crystal; system; functional; minimum internuclear distance r_min(Fe–C) [angstrom]; iron–phosphorus distance [angstrom]
gaseous Fe(CO)4(PMe3)⁻; doublet, in loosely held pieces, anion of: tetracarbonyl(trimethylphosphine)iron; ωB97X-D3(BJ); 1.773; 5.054